{"compound": "LiMg2NTe", "space_group": "P4/mmm", "method": "DFT (r2SCAN)", "hole mass (harmonic mean over directions) [m_e]": 0.407}
{"compound": "Sc3C2", "space_group": "P-3m1", "system": "at 15 GPa", "method": "rev-vdW-DF2", "lowest optical phonon at the zone centre (negative if imaginary) [cm⁻¹]": 191.7}
{"compound": "Hf5Mo", "space_group": "Cmmm", "method": "DFT (r2SCAN)", "lattice constant a [Å]": 4.918, "lattice constant b [Å]": 15.28, "lattice constant c [Å]": 3.368, "density [g/cm³]": 12.97, "mean distance to the nearest neighbour [Å]": 2.870, "mean distance from Hf to its 12 nearest neighbours [Å]": 3.152}
{"compound": "BeZnS2", "space_group": "Pmn21", "method": "DFT-PBEsol", "shear modulus (Hill average) [GPa]": 46.99, "Young's modulus (Hill average) [GPa]": 119.4, "energy relative to the I-42d structure [meV/atom]": 12.16, "Poisson's ratio (Hill average)": 0.270, "longitudinal speed of sound in a polycrystal [km/s]": 6.552}